Simulation summary

Q: What does r2SCAN meta-GGA give for CaCu5-type YCu5 (P6/mmm, hexagonal) (remark: not checked against measurements)?
A: The Y s-orbital share of the PDOS at E_F is 3 %, the Y p contribution to the projected density of states at the Fermi level is 2 %, the Y d-state weight in the summed PDOS at E_F is 27 %, the Cu s-orbital share of the PDOS at E_F is 22 %, the Cu p contribution to the projected density of states at the Fermi level is 17 % and the Cu d-state weight in the summed PDOS at E_F is 29 %.

Task: estimate the r2SCAN meta-GGA result for Pt2Al3 (P-3m1, trigonal) (remark: not checked against measurements).
Answer: Al s-orbital share of the PDOS at E_F 8 %, Al p contribution to the projected density of states at the Fermi level 55 %, Al d-state weight in the summed PDOS at E_F 1 %, Pt s-orbital share of the PDOS at E_F 4 %, Pt p contribution to the projected density of states at the Fermi level 9 % and Pt d-state weight in the summed PDOS at E_F 24 %

Q: What does r2SCAN meta-GGA give for half-Heusler MgAuSn (remark: not checked against measurements)?
A: The Mg s-orbital share of the PDOS at E_F is 2 %, the Mg p contribution to the projected density of states at the Fermi level is 5 %, the Au s-orbital share of the PDOS at E_F is 3 %, the Au p contribution to the projected density of states at the Fermi level is 11 %, the Au d-state weight in the summed PDOS at E_F is 8 % and the Sn s-orbital share of the PDOS at E_F is 4 %.

Task: estimate the r2SCAN meta-GGA result for LiIrGa2 (Fm-3m) (remark: not checked against measurements).
Answer: Ga p contribution to the projected density of states at the Fermi level 50 % and Ga d-state weight in the summed PDOS at E_F 1 %

Q: What does r2SCAN meta-GGA give for L12 Al3Sc (Pm-3m, cubic) (remark: not checked against measurements)?
A: The Sc s-orbital share of the PDOS at E_F is 1 %, the Sc p contribution to the projected density of states at the Fermi level is 1 %, the Sc d-state weight in the summed PDOS at E_F is 44 %, the Al s-orbital share of the PDOS at E_F is 7 %, the Al p contribution to the projected density of states at the Fermi level is 44 % and the Al d-state weight in the summed PDOS at E_F is 3 %.

Q: What does r2SCAN meta-GGA give for Ti2InC MAX phase (remark: not checked against measurements)?
A: The Ti s-orbital share of the PDOS at E_F is 1 %, the Ti p contribution to the projected density of states at the Fermi level is 1 %, the Ti d-state weight in the summed PDOS at E_F is 84 %, the In s-orbital share of the PDOS at E_F is 3 %, the In p contribution to the projected density of states at the Fermi level is 9 % and the In d-state weight in the summed PDOS at E_F is 1 %.

Q: What does r2SCAN meta-GGA give for L21 ScNi2Ga (remark: not checked against measurements)?
A: The Sc s-orbital share of the PDOS at E_F is 1 %, the Sc d-state weight in the summed PDOS at E_F is 20 %, the Ni s-orbital share of the PDOS at E_F is 4 %, the Ni p contribution to the projected density of states at the Fermi level is 3 %, the Ni d-state weight in the summed PDOS at E_F is 52 % and the Ga s-orbital share of the PDOS at E_F is 2 %.

Task: estimate the r2SCAN meta-GGA result for ScNi (Pm-3m, cubic) (remark: not checked against measurements).
Answer: Sc s-orbital share of the PDOS at E_F 9 %, Sc p contribution to the projected density of states at the Fermi level 4 %, Sc d-state weight in the summed PDOS at E_F 40 %, Ni s-orbital share of the PDOS at E_F 5 %, Ni p contribution to the projected density of states at the Fermi level 8 % and Ni d-state weight in the summed PDOS at E_F 35 %

Q: What does r2SCAN meta-GGA give for L21 AgAuZn2 (remark: not checked against measurements)?
A: The Ag s-orbital share of the PDOS at E_F is 10 %, the Ag p contribution to the projected density of states at the Fermi level is 10 %, the Ag d-state weight in the summed PDOS at E_F is 5 %, the Au s-orbital share of the PDOS at E_F is 10 %, the Au p contribution to the projected density of states at the Fermi level is 13 % and the Au d-state weight in the summed PDOS at E_F is 7 %.

Task: estimate the r2SCAN meta-GGA result for ZrNi2Si2 (I4/mmm, tetragonal) (remark: not checked against measurements).
Answer: Ni p contribution to the projected density of states at the Fermi level 2 % and Ni d-state weight in the summed PDOS at E_F 47 %

Q: What does r2SCAN meta-GGA give for C14 ReBe2 (remark: not checked against measurements)?
A: The Re s-orbital share of the PDOS at E_F is 2 %, the Re p contribution to the projected density of states at the Fermi level is 2 %, the Re d-state weight in the summed PDOS at E_F is 75 %, the Be s-orbital share of the PDOS at E_F is 6 % and the Be p contribution to the projected density of states at the Fermi level is 14 %.

Task: estimate the r2SCAN meta-GGA result for CaCu2Si2 (I4/mmm, tetragonal) (remark: not checked against measurements).
Answer: Si s-orbital share of the PDOS at E_F 5 %, Si p contribution to the projected density of states at the Fermi level 56 % and Si d-state weight in the summed PDOS at E_F 1 %

Q: What does r2SCAN meta-GGA give for Heusler ScCu2In (remark: not checked against measurements)?
A: The Sc s-orbital share of the PDOS at E_F is 1 %, the Sc d-state weight in the summed PDOS at E_F is 53 %, the Cu s-orbital share of the PDOS at E_F is 5 %, the Cu p contribution to the projected density of states at the Fermi level is 7 %, the Cu d-state weight in the summed PDOS at E_F is 13 % and the In s-orbital share of the PDOS at E_F is 1 %.

Q: What does r2SCAN meta-GGA give for NbAu2 (P6/mmm, hexagonal) (remark: not checked against measurements; the lattice has imaginary phonons at 295 K in one or more functionals)?
A: The Nb s-orbital share of the PDOS at E_F is 1 %, the Nb p contribution to the projected density of states at the Fermi level is 1 %, the Nb d-state weight in the summed PDOS at E_F is 76 %, the Au s-orbital share of the PDOS at E_F is 1 %, the Au p contribution to the projected density of states at the Fermi level is 6 % and the Au d-state weight in the summed PDOS at E_F is 14 %.

Q: What does r2SCAN meta-GGA give for FeB-type TiSi (Pnma, orthorhombic) (remark: not checked against measurements)?
A: The Ti s-orbital share of the PDOS at E_F is 1 %, the Ti p contribution to the projected density of states at the Fermi level is 2 %, the Ti d-state weight in the summed PDOS at E_F is 85 %, the Si s-orbital share of the PDOS at E_F is 1 %, the Si p contribution to the projected density of states at the Fermi level is 9 % and the Si d-state weight in the summed PDOS at E_F is 3 %.

Task: estimate the r2SCAN meta-GGA result for C49-TiSi2 (remark: not checked against measurements).
Answer: Ti p contribution to the projected density of states at the Fermi level 1 %, Ti d-state weight in the summed PDOS at E_F 72 %, Si s-orbital share of the PDOS at E_F 3 %, Si p contribution to the projected density of states at the Fermi level 21 % and Si d-state weight in the summed PDOS at E_F 4 %

Task: estimate the r2SCAN meta-GGA result for Ca2Pd3Ge (R-3m) (remark: not checked against measurements).
Answer: Ge s-orbital share of the PDOS at E_F 5 % and Ge p contribution to the projected density of states at the Fermi level 16 %

Q: What does r2SCAN meta-GGA give for Cu2Al3 (P-3m1, trigonal) (remark: not checked against measurements)?
A: The Al s-orbital share of the PDOS at E_F is 12 %, the Al p contribution to the projected density of states at the Fermi level is 63 %, the Al d-state weight in the summed PDOS at E_F is 1 %, the Cu s-orbital share of the PDOS at E_F is 4 %, the Cu p contribution to the projected density of states at the Fermi level is 8 % and the Cu d-state weight in the summed PDOS at E_F is 12 %.

Task: estimate the r2SCAN meta-GGA result for Au2Be (I4/mmm, tetragonal) (remark: not checked against measurements).
Answer: Au s-orbital share of the PDOS at E_F 27 %, Au p contribution to the projected density of states at the Fermi level 23 %, Au d-state weight in the summed PDOS at E_F 22 %, Be s-orbital share of the PDOS at E_F 11 % and Be p contribution to the projected density of states at the Fermi level 18 %

Task: estimate the r2SCAN meta-GGA result for Re3B (Cmcm, orthorhombic) (remark: not checked against measurements; the lattice has imaginary phonons at 295 K in one or more functionals).
Answer: Re s-orbital share of the PDOS at E_F 1 %, Re p contribution to the projected density of states at the Fermi level 1 %, Re d-state weight in the summed PDOS at E_F 92 %, B s-orbital share of the PDOS at E_F 1 % and B p contribution to the projected density of states at the Fermi level 4 %

Q: What does r2SCAN meta-GGA give for C14 Laves phase Mg2Cu3Si (remark: not checked against measurements)?
A: The Si p contribution to the projected density of states at the Fermi level is 32 %.

Task: estimate the r2SCAN meta-GGA result for fcc Ca (Fm-3m) (remark: not checked against measurements).
Answer: Ca s-orbital share of the PDOS at E_F 15 %, Ca p contribution to the projected density of states at the Fermi level 41 % and Ca d-state weight in the summed PDOS at E_F 44 %

Q: What does r2SCAN meta-GGA give for Ta2Be (I4/mcm, tetragonal) (remark: not checked against measurements)?
A: The Ta s-orbital share of the PDOS at E_F is 5 %, the Ta p contribution to the projected density of states at the Fermi level is 6 %, the Ta d-state weight in the summed PDOS at E_F is 80 %, the Be s-orbital share of the PDOS at E_F is 2 % and the Be p contribution to the projected density of states at the Fermi level is 6 %.

Task: estimate the r2SCAN meta-GGA result for SrAg2Si2 (I4/mmm, tetragonal) (remark: not checked against measurements).
Answer: Si s-orbital share of the PDOS at E_F 5 %, Si p contribution to the projected density of states at the Fermi level 65 % and Si d-state weight in the summed PDOS at E_F 1 %

Task: estimate the r2SCAN meta-GGA result for YNi4B (P6/mmm) (remark: not checked against measurements).
Answer: Y s-orbital share of the PDOS at E_F 5 %, Y d-state weight in the summed PDOS at E_F 13 %, Ni s-orbital share of the PDOS at E_F 6 %, Ni p contribution to the projected density of states at the Fermi level 4 %, Ni d-state weight in the summed PDOS at E_F 61 % and B s-orbital share of the PDOS at E_F 1 %

Task: estimate the r2SCAN meta-GGA result for LiAg2Ge (Fm-3m, cubic) (remark: not checked against measurements).
Answer: Ge p contribution to the projected density of states at the Fermi level 58 %

Task: estimate the r2SCAN meta-GGA result for NiAs-type RhTe (remark: not checked against measurements).
Answer: Rh s-orbital share of the PDOS at E_F 2 %, Rh p contribution to the projected density of states at the Fermi level 2 %, Rh d-state weight in the summed PDOS at E_F 61 %, Te s-orbital share of the PDOS at E_F 6 %, Te p contribution to the projected density of states at the Fermi level 29 % and Te d-state weight in the summed PDOS at E_F 1 %

Task: estimate the r2SCAN meta-GGA result for CaAg2Ge2 (I4/mmm, tetragonal) (remark: not checked against measurements).
Answer: Ca s-orbital share of the PDOS at E_F 1 %, Ca p contribution to the projected density of states at the Fermi level 1 %, Ca d-state weight in the summed PDOS at E_F 7 %, Ag s-orbital share of the PDOS at E_F 4 %, Ag p contribution to the projected density of states at the Fermi level 5 % and Ag d-state weight in the summed PDOS at E_F 12 %

Task: estimate the r2SCAN meta-GGA result for LuPd2Si2 (I4/mmm, tetragonal) (remark: not checked against measurements).
Answer: Si s-orbital share of the PDOS at E_F 3 %, Si p contribution to the projected density of states at the Fermi level 28 % and Si d-state weight in the summed PDOS at E_F 1 %

Q: What does r2SCAN meta-GGA give for MgAg2Zn (Fm-3m, cubic) (remark: not checked against measurements)?
A: The Zn p contribution to the projected density of states at the Fermi level is 17 %.

Q: What does r2SCAN meta-GGA give for LaOs2Si2 (I4/mmm) (remark: not checked against measurements)?
A: The La s-orbital share of the PDOS at E_F is 2 %, the La p contribution to the projected density of states at the Fermi level is 1 %, the La d-state weight in the summed PDOS at E_F is 22 %, the La-f fraction of the projected DOS at the Fermi energy is 3 %, the Os s-orbital share of the PDOS at E_F is 2 % and the Os p contribution to the projected density of states at the Fermi level is 3 %.

Task: estimate the r2SCAN meta-GGA result for LiPtGa2 (Fm-3m) (remark: not checked against measurements).
Answer: Li s-orbital share of the PDOS at E_F 1 %, Li p contribution to the projected density of states at the Fermi level 1 %, Pt s-orbital share of the PDOS at E_F 2 %, Pt p contribution to the projected density of states at the Fermi level 4 %, Pt d-state weight in the summed PDOS at E_F 18 % and Ga s-orbital share of the PDOS at E_F 10 %